Calculated properties

fluorite-type PtSn2 in Fm-3m, (111) surface, 11.3 Å film by PBE -> work function 4.13 eV
WSiC2 in P63mc, (11-20) surface, 4.7 Å film by PBE -> work function 4.65 eV
tetragonal HfZrC2 in P4/mmm, (110) facet, 9.4 Å thick by PBE -> work function 4.00 eV
ZrPtS2Se2, I_S (next to 1 Pt and 2 Zr) in a sheet, 25% I-doped by PBE (remark: doubtful) -> work function 5.22 eV
InGaSe3 in R3m, sheet, 2 layers by LDA (remark: doubtful) -> work function 6.24 eV
γ-MoC, (11-20) facet, 7.3 Å thick by PBEsol -> work function 4.10 eV [experimental value: MoC (phase not stated): work function 3.8 eV]
orthorhombic NbW in Cmmm, (010) facet, 6.7 Å thick by WC -> work function 4.76 eV
CoAl2 in P-3m1, (11-20) surface, 4.1 Å film by PBEsol -> work function 4.25 eV
rhombohedral Ni2Cu5 in R-3m, (11-20) facet, 5.1 Å thick by PBE -> work function 4.43 eV
rocksalt TiN in Fm-3m, (110) facet, 4.5 Å thick by LDA -> work function 3.67 eV [experimental value: TiN (Fm-3m): work function 3.75 eV]
tetragonal ScInN2 in P4/mmm, (110) facet, 6.8 Å thick by PBEsol -> work function 3.88 eV
NbN, (10-10) thin film, t ≈ 10 Å, outermost Nb atoms replaced with Ta by PBEsol -> work function 4.16 eV
Sr2CuO2I2 in I4/mmm, sheet, 1 layer by LDA -> work function 6.32 eV
Hf2CN in P-3m1, (10-10) surface, 5.5 Å film by r²SCAN -> work function 3.55 eV
WMoSi4 in P4/mmm, (110) surface, 6.8 Å film by PBEsol -> work function 4.33 eV
fluorite-type NiSi2, (111) facet, 6.2 Å thick by rev-vdW-DF2 -> work function 4.75 eV [experimental value: NiSi2 (Fm-3m): work function 5.03 eV]
orthorhombic WPt in Pmma, (001) facet, 19.9 Å thick by PBE -> work function 5.14 eV
corundum-type Rh2O3, (0001) facet, 4.7 Å thick by PBE -> work function 5.14 eV
hexagonal HfNi3 in P63/mmc, (0001) facet, 8.6 Å thick by r²SCAN -> work function 4.82 eV
rhombohedral Hf4C3N in R-3m, (11-20) facet, 8.2 Å thick by r²SCAN -> work function 3.52 eV
MnP-type NiSi in Pnma, (010) facet, 10.2 Å thick by PBE -> work function 4.80 eV [experimental value: NiSi (Pnma): work function 4.7 eV]
orthorhombic AuCuSn8 in C222, (010) facet, 18.3 Å thick by PBEsol -> work function 3.97 eV
tetragonal LaZn2InAs in P4/nmm, (100) facet, 9.4 Å thick by PBE -> work function 3.98 eV
monoclinic CuAl5 in P2/m, (001) facet, 6.7 Å thick by PW91 -> work function 3.89 eV